monoclinic (P21/c) HfO2 with La on 6.25% of the cation sites, compensating vacancies on 1.56% of the O sites and uncompensated vacancies on 3.12% of the O sites, stress-free, one quasi-random Hf30La2O61 cell by PBEsol (remark: not checked against measurements) -> theoretical band gap (counting any defect levels) 0.4 eV
polar orthorhombic (Pca21) Hf0.25Zr0.75O2 with Ce on 3.12% of the cation sites, stress-free, one quasi-random Zr24Hf7CeO64 cell, uniform polarization reversal with oxygen crossing the cation planes, through Pbcm by HSE06 on r²SCAN+rVV10 geometries -> theoretical band gap (at the transition state) 4.0 eV
monoclinic (P21/c) HfO2 with Ba on 3.12% of the cation sites and compensating vacancies on 1.56% of the O sites, clamped to the polar phase's (111) plane at +3% biaxial strain, in its own lowest orientation, one quasi-random Hf31BaO63 cell by HSE06 on r²SCAN+rVV10 geometries (remark: not checked against measurements) -> theoretical band gap (counting any defect levels) 5.6 eV
polar orthorhombic (Pca21) Hf0.5Zr0.5O2 with Si on 3.12% of the cation sites and uncompensated vacancies on 1.56% of the O sites, stress-free, one quasi-random Zr16Hf15SiO63 cell by HSE06 (remark: not checked against measurements) -> theoretical band gap (counting any defect levels) 3.0 eV